Simulation summary

WC run on Ni3Sn2Bi2 (C2/m), +4.5% biaxial strain in the (001) plane, other dimensions held finished: density of states within about 0.2 eV of the Fermi level = 0.586 states/eV per atom, energy relative to the unstrained cell = 45.38 meV/atom, mean in-plane stress, positive in tension = 7.233 GPa
PBE+D3(BJ) run on Al1 Au1 Cl4 (#12), under an applied pressure of 1 GPa finished: longest distance from Al to its first shell of neighbours = 2.356 Å, change in volume = -5.585 %